[PBEsol] Ce3CoAlS7 in P63, #173, neutral F interstitial (F_i), 24-atom simulation cell, with respect to the elemental phases: defect formation energy = -2.17 eV
[r²SCAN] Cs2CaH4 in I4/mmm, #139, neutral vacant H site (Va_H) (1-fold site), 35-atom simulation cell, with respect to the elemental phases: defect formation energy = 1.12 eV
[PBEsol] CoNi2 in Immm, neutral Co vacancy, 27-atom cell, Ni-rich: defect formation energy = 1.96 eV
[PET-OMat-S (machine-learned potential)] CaHfCu4Al2 in P-6m2, neutral Hf vacancy, 32-atom cell, from the pure elements: defect formation energy = 2.05 eV
[PBEsol] Mg2AgInS4 in Cm, neutral Ag interstitial, 32-atom cell, from the pure elements: defect formation energy = 1.68 eV
[HSE06] RhPdGa in I4mm, neutral Pd-on-Ga antisite, 27-atom cell, from the pure elements (remark: doubtful: it includes the strain energy of another functional's geometry): defect formation energy = 2.19 eV
[r²SCAN] LaInF6 in Fm-3m, #225, neutral H interstitial (H_i), 32-atom simulation cell, with respect to the elemental phases: defect formation energy = 2.23 eV
[r²SCAN] Li2BaMnV2O8 in P-3, #147, neutral native Li interstitial (Li_i), 42-atom simulation cell, with respect to the elemental phases: defect formation energy = 0.08 eV
[r2SCAN+SOC] Nb2TiMoC4 in I-4m2, #119, neutral Ti-on-Nb antisite defect (Ti_Nb) (site 2 of 2), 32-atom simulation cell, with respect to the elemental phases: defect formation energy = -0.97 eV
[PBEsol] Mg2Rh3Si in Cmmm, #65, neutral vacant Mg site (Va_Mg) (next to 6 Mg and 8 Rh), 36-atom simulation cell, with respect to the elemental phases: defect formation energy = 3.40 eV
[rVV10] W3VS7Se in Pm, neutral S vacancy (site 3 of 7), 24-atom cell, from the pure elements: defect formation energy = 3.14 eV
[revTPSS] CaRh3O4 in Pm-3n, #223, neutral Ca-on-Rh antisite defect (Ca_Rh), 32-atom simulation cell, with respect to the elemental phases (remark: doubtful: it includes the strain energy of another functional's geometry): defect formation energy = -2.70 eV
[r2SCAN+rVV10] SnPt2S2Se4 in C2/m, #12, neutral Pt-on-Se antisite defect (Pt_Se) (next to 3 Pt), 27-atom simulation cell, with respect to the elemental phases: defect formation energy = 1.67 eV
[PBEsol] Mo2IrRh in Pmm2, neutral Rh-on-Mo antisite (site 1 of 2), 32-atom cell, from the pure elements: defect formation energy = -0.10 eV
[r²SCAN] Ca2LaGa6 in P-31m, #162, neutral vacant Ga site (Va_Ga), 54-atom simulation cell, with respect to the elemental phases: defect formation energy = 2.10 eV
[r²SCAN] MnVSe3 in Pm, #6, neutral vacant Se site (Va_Se) (next to 3 Mn and 1 V), 30-atom simulation cell, with respect to the elemental phases (remark: doubtful: it includes the strain energy of another functional's geometry): defect formation energy = 1.49 eV
[r2SCAN+rVV10] La3VAlS7 in P63, #173, neutral Al-on-La antisite defect (Al_La), 24-atom simulation cell, with respect to the elemental phases (remark: not the ground state; doubtful: it includes the strain energy of another functional's geometry): defect formation energy = 4.89 eV
[HSE06] La8SnBi3Te4 in R-3m, #166, neutral vacant La site (Va_La) (next to 3 Bi and 3 Te), 32-atom simulation cell, with respect to the elemental phases (remark: doubtful: it includes the strain energy of another functional's geometry): defect formation energy = 2.79 eV
[HSE06] CsLaIn2Br6 in R3, #146, neutral vacant Cs site (Va_Cs), 40-atom simulation cell, with respect to the elemental phases (remark: doubtful: it includes the strain energy of another functional's geometry): defect formation energy = 3.48 eV
[r2SCAN+SOC] PtAu3 in C2/m, #12, neutral vacant Au site (Va_Au) (site 2 of 3), 32-atom simulation cell, Pt-rich chemical potentials (remark: doubtful: it includes the strain energy of another functional's geometry): defect formation energy = 0.95 eV
[MS1] SrCaPI in R3m, #160, neutral vacant Sr site (Va_Sr), 28-atom simulation cell, with respect to the elemental phases (remark: doubtful: it includes the strain energy of another functional's geometry): defect formation energy = 4.58 eV
[HSE06] TaNbMo2 in Pmmm, neutral Ta-on-Mo antisite (next to 4 Mo and 4 Ta), 32-atom cell, from the pure elements (remark: doubtful: it includes the strain energy of another functional's geometry): defect formation energy = 0.05 eV
[LDA] ScCu2O4 in I41/a, #88, neutral vacant Sc site (Va_Sc), 28-atom simulation cell, with respect to the elemental phases (remark: doubtful: it includes the strain energy of another functional's geometry): defect formation energy = 11.67 eV
[MS-B86bl] Pd7ZnAs2Te2 in I4/mmm, neutral Pd vacancy (10-fold site), 24-atom cell, from the pure elements (remark: doubtful: it includes the strain energy of another functional's geometry): defect formation energy = 1.68 eV